[HSE06 ΔSCF on r2SCAN+rVV10 geometries] clean amorphous InGaZnO₄ surface, surface Zn atom (bonded to 3 O, and to As of the adsorbate; 1.6 Å below the adsorbate-free surface's top heavy atom) beside intact adsorbed AsH3, 0.86 nm⁻² coverage (remark: its lab check passed, but had no case like this; one small patch, and a learned potential made the glass): Zn 2p3/2 CLS relative to the substrate component = 0.52 eV